DFT results

| compound | space group | case | functional | near-Fermi-level density of states (DOS, window half-width ≈ 0.4 eV) [states/eV per atom] |
|---|---|---|---|---|
| SrGaSi | I41md, no. 109 | neutral V_Sr, 30-atom cell | AM05 | 0.386 |